r2SCAN+rVV10 gives the reaction O-H* + ZrCp(NMe2)3 → O-Zr(C5H5)(NMe2)2* + HNMe2 (first ligand exchange) on hydroxylated α-Al2O3(0001), with 5.1 terminal OH and 5.1 bridging OH per nm² (1.37 nm² cell) (remark: not checked against measurements; other bonds change too) a reaction energy (from the separated reactants to the separated products) of -1.37 eV, a reaction energy (from the separated reactants to the adsorbed products, before desorption) of -2.22 eV and a desorption energy of the gaseous product of 0.85 eV.
LC-ωPBE-D3(BJ)/SMD//B3LYP-D4 with no outer waters gives the aqueous conversion of [Zn(C6H15NO3)(H2O)2]²⁺ (distorted octahedral, singlet, ligand bound by 3 alcohol OH and 1 amine N, protonated at coordinated alcohol O ×3) to [Zn(C6H15NO3)(H2O)3]²⁺ (octahedral, singlet, ligand bound by 2 alcohol OH and 1 amine N, protonated at alcohol O and coordinated alcohol O ×2) (balanced by liquid water; ligand, in any protonation state: triethanolamine) (remark: not checked against measurements) a standard Gibbs energy change at 25 °C of 14.9 kJ/mol.
DFT (r2SCAN) predicts that an O atom (neighbours Ga at 1.84 Å (which has 4 O), Ga at 1.90 Å (5 O), In at 2.11 Å (5 O); 2.9 Å from the defect) at an O vacancy (charge +2; the missing O was bonded to 2 Ga and 1 Zn; nearest metals Ga at 1.9 Å, Zn at 2.6 Å, Ga at 2.6 Å, Ga at 3.3 Å and Zn at 3.4 Å) in amorphous In-Ga-Zn oxide (In:Ga:Zn = 1:3:2) (remark: such values missed their lab check; a learned potential made the glass) has a quadrupole coupling C_Q of ¹⁷O of 7.03 MHz and a field-gradient asymmetry η of 0.14.
HSE06 ΔSCF on r2SCAN+rVV10 geometries gives an O atom (bonded to H and C; donating an H bond to O) of intact adsorbed acetic acid on fluorinated m-HfO2(001) with 7.6 bridging F/nm² (surface concentration Γ = 0.95 nm⁻²) (remark: not checked against measurements; one of several forms of this termination; the surface is metastable, as it has a lower form) a core-level O 1s binding-energy shift (relative to O bonded to H and C in gaseous AcOH) of -0.84 eV.
B3LYP-D4/C-PCM predicts that the second transition state in the aqueous oxidation of the Si-Si bond of SiF-Si at a corner of a ten-atom cage cut from silicon and capped with H, as on a (111) face (a cluster model of silicon) by ClO⁻ (3 further explicit waters, etchant at 1 mol/L, multistep oxidation; at this point: Si-O forms, Si-Si breaks and O-Cl breaks) has a Si-Si distance (bond to the leaving group) of 2.409 Å and a magnitude of the imaginary frequency of 146 cm-1.
r2SCAN+rVV10 gives a rearranged form of bare β-Si3N4(0001), after adsorbing 5.3 H per nm² (1.50 nm² cell) (remark: a rebuilt layer, which a real surface needn't reach) a mean Bader charge before the modification (surface Si bonded to 1 H of the added atoms) of 3.06 e, a mean Bader charge after the modification (surface Si bonded to 1 H of the added atoms) of 3.10 e, a mean length of the intact back bonds to N before the modification (surface Si bonded to 1 H of the added atoms) of 1.725 Å and a mean length of the intact back bonds to N after the modification (surface Si bonded to 1 H of the added atoms) of 1.758 Å.
DFT (r2SCAN) predicts that vacancy-assisted diffusion of substitutional Zr on W sites in W (path: the lowest for long-range travel) (remark: the same calculation in PBEsol missed its lab check) has a lowest principal value of the saddle's elastic dipole less the ground state's orientation average (positive if it expands the crystal) of -4.5 eV, a middle principal value of the saddle's elastic dipole less the ground state's orientation average (positive if it expands the crystal) of 3.2 eV and a highest principal value of the saddle's elastic dipole less the ground state's orientation average (positive if it expands the crystal) of 5.5 eV.
RPBE predicts that O diffusion along the Σ17 (410)[001] symmetric tilt grain boundary in fcc Cu (remark: the same calculation in r2SCAN missed its lab check) has an activation energy including any defect formation (along [001]) of 0.33 eV, an activation energy including any defect formation (along [1-40]) of 1.06 eV, an activation energy in the easiest direction minus the bulk's of -0.14 eV and an activation energy in the easiest direction minus the bulk's, plus the segregation energy of -1.24 eV.
hybrid DFT (HSE06) gives the oxygen-vacancy–nitrogen complex near the interface of o-Hf0.5Zr0.5O2(100) grown on a-Al2O3 (at a depth of 0.7 Å in amorphous Al2O3 from interface 1) (remark: one site in one model) a net spin moment (charge state -1) of 0.00 μB, a length of the N atom's shortest bond, to Al (charge state -1) of 1.846 Å and an intrinsic atomic orbital (IAO) charge of the N atom (charge state -1) of -1.07 e.
DFT (r2SCAN) predicts that the P-vacancy pair (P_Ge–V_O) in alpha-quartz GeO2 (P3121) (defect charge of -1) (remark: the vacancy's electrons may be shared out unevenly) has a Bader charge of O (one atom 4.1 Å from the defect's centre) of -1.25 e, a Bader charge of O (one atom 4.3 Å from the defect's centre) of -1.26 e, a Bader charge of O (mean over 2 atoms 4.5 Å from the defect's centre) of -1.27 e, a Bader charge of O (one atom 4.6 Å from the defect's centre) of -1.25 e and a Bader charge of Ge (mean over 2 atoms 5.3 Å from the defect's centre) of 2.48 e.
PBEsol on rescaled r2SCAN geometries predicts that a free-standing 0.77 nm diameter [100] nanowire of Pt2Si (I4/mmm) (wire stoichiometry Pt8Si4, 12 atoms in the 1D unit cell, temperature 300 K, axial current flow) (remark: not checked against measurements; very sensitive to the Fermi level) has a ballistic conductance (Fermi level shifted by -0.2 eV) of 3.03 G₀, a ballistic conductance (Fermi level shifted by -0.1 eV) of 1.62 G₀, a ballistic conductance (Fermi level shifted by +0.1 eV) of 1.16 G₀ and a ballistic conductance (Fermi level shifted by +0.2 eV) of 1.01 G₀.
optB88-vdW//rev-vdW-DF2 gives Si2H6* → SiH3SiH2* + H* on O-precovered, Si-terminated Mo3Si(110) (17.0 O/nm²) (surface cell area 1.35 nm²) (remark: the same calculation in rev-vdW-DF2 missed its lab check on clean surfaces' barriers; the surface itself rearranges; the layer rearranges into a lower form than its reference; it may split as it lands; the layer has a lower arrangement that the search missed; the barrier may be too high, as the path starts above the reactants' lowest state; counts from the reactant's rearranged layer; the top may be too high, as its layer is in a higher form than the reactant's; the search may have missed a lower arrangement of the layer; may include a further rebuilding of the surface) an activation barrier from the adsorbed reactant of 4.46 eV.